First-principles data

BEEF-vdW on rescaled rev-vdW-DF2 geometries run on Zn in place of one Ir atom 1.8 Å below the Ir(100) surface (remark: the same calculation in rev-vdW-DF2 missed its lab check on pure metals; the real surface reconstructs, unlike this one) finished: E_f(Zn_Ir) with respect to solid Zn and Ir = -0.01 eV, energy of segregation from the corresponding site 3.8 Å deep to this site (negative if favorable) = -0.02 eV
r2SCAN with semicore states run on amorphous InGaO_x (In/Ga = 1/5), O atom (bonded to 3 Ga at 1.85 to 1.89 Å), defect-free, quenched sample 2 (remark: such values missed their lab check; a learned potential made the glass) finished: ¹⁷O quadrupolar coupling constant C_Q = 4.54 MHz
r2SCAN+rVV10 run on Mo at the coincidence interface of Ru(0001) with two sheets of graphene, substituting on the most compressed Ru site, one solute atom per 0.82 nm², matched at 13:16 surface cells, rotated by 13.9°, graphene strained by -1% and -1% (remark: not checked against measurements; an idealized interface, with no sites tried inside the graphene) finished: solute binding energy relative to a substitutional site in bulk Ru, negative if bound = -0.15 eV
r2SCAN-D4//ωB97X-D3(BJ) run on gas-phase EI fragmentation pathway C₂F₅CN + e⁻ → [CF₂CN]⁺ + CF₃ + 2e⁻, parent molecule: pentafluoropropionitrile finished: thermodynamic energy threshold E_thr at 0 K = 12.85 eV
r2SCAN+rVV10 run on clean ruthenium (0001) surface, reaction AlMe3 → AlMe2* + Me* (AlMe3 = trimethylaluminium) at a full inhibitor layer of (dimethylamino)trimethylsilane (bound by SiMe3(NMe2) → SiC5H14N* + ½ H2; 1.9 per nm²), 1.57 nm² cell (remark: not checked against measurements; other bonds change too; the inhibitors move aside, over an unknown barrier) finished: reaction energy to the adsorbed products, relative to the separated reactants = -1.78 eV
PBE0-D3(BJ)//ωB97X-D3(BJ) run on product complex of the gas-phase abstraction Ni(dmap)2 + OH → Ni(CH3N(CH3)CH2C(CH3)O)(dmap) + H2O, doublet; dmap: 1-dimethylamino-2-propoxide (remark: not checked against measurements) finished: H_rel (298 K, separated reactants as zero) = -202.9 kJ mol⁻¹
PBEsol run on wurtzite Al₀.₆₇Sc₀.₃₃N with 8.33% Ga on the cation sublattice, (0001) film at -2% biaxial strain, one quasi-random Al28Sc16Ga4N48 cell, lowest unconstrained path found for polarization reversal in 48 formula units (remark: not checked against measurements) finished: ferroelectric switching energy barrier = 73.5 meV per formula unit
ωB97X-D3(BJ) run on gaseous ZnCl(OPh), name: chloro(phenoxo)zinc finished: energy of zero-point vibrations = 2.624 eV
PBEsol run on interstitial N at the (101)[010] symmetric tilt grain boundary in θ-CuAl2, 1.08 solute atoms per nm² (remark: not checked against measurements; a lower structure of the clean boundary exists) finished: most-stable-site segregation energy, bulk CuAl₂ same-site reference, negative when bound = -0.53 eV
HSE06 run on wurtzite gallium(III) nitride, Ir interstitial (Irᵢ), net spin 0 μB at charge +1 and 1 μB at charge 0 (remark: a lower electronic state was found; from an extrapolated curve; such barriers missed their lab check, and real ones can be far lower) finished: hole capture barrier Eb (classical, CCD, initial charge state q = 0) = 0.75 eV
LAK run on L12 Cu₃Au (Pm3̄m, No. 221) (remark: not checked against measurements) finished: specific Sharvin conductance, (001) plane = 0.806 ×10¹⁵ S/m², specific Sharvin conductance, (110) plane = 0.861 ×10¹⁵ S/m², specific Sharvin conductance, (111) plane = 0.855 ×10¹⁵ S/m², mean ballistic G/A, averaged over all planes = 0.839 ×10¹⁵ S/m²
PBEsol run on La₅Ru₃Al₂ (I2₁3, No. 199), r2SCAN structure finished: specific Sharvin conductance, (001) plane = 0.226 ×10¹⁵ S/m², specific Sharvin conductance, (110) plane = 0.226 ×10¹⁵ S/m², specific Sharvin conductance, (111) plane = 0.228 ×10¹⁵ S/m²
RPBE//rev-vdW-DF2 run on star-C4 adsorbed on Si-terminated C54-TiSi2(111), star-C4: three bare carbon atoms around a fourth (remark: the same calculation in rev-vdW-DF2 missed its lab check) finished: reaction energy of formation from gaseous CH₄ and gaseous H₂ = 8.01 eV
rev-vdW-DF2 run on NH₃ on Cp-precovered Mo(110) (1.7 Cp/nm²), 1.75 nm² cell (remark: this method missed its lab check on clean surfaces) finished: energy of adsorption (negative = exothermic) = -0.92 eV
RPBE//r2SCAN+rVV10 run on ZnF₂(110) carrying one additional ZnF₂ formula unit, reaction Zn* + F* + CH4(g) → Zn(CH3)* + HF(g) at the added Zn atom (originally bonded to 5 F), 1.65 nm² cell (remark: not checked against measurements) finished: ligand uptake energy (negative = exothermic) = 0.55 eV
ωB97M-V//r2SCAN+rVV10 run on a-Si₃N₄ with 4.3 NH₂/nm² and 4.3 NH/nm², reaction N-H* + SiMe3(NHSiMe3) → N-SiMe3* + SiMe3(NH2) (SiMe3(NHSiMe3) = hexamethyldisilazane), 1.16 nm² cell (remark: not checked against measurements; its edge-sharing tetrahedra may be unusually reactive; one patch of a glass that a learned potential made; the slab has a lower form) finished: reaction energy to the adsorbed products, relative to the separated reactants = -1.09 eV, reaction energy from the separated reactants to the separated products = -0.25 eV, desorption energy of the gaseous by-product = 0.84 eV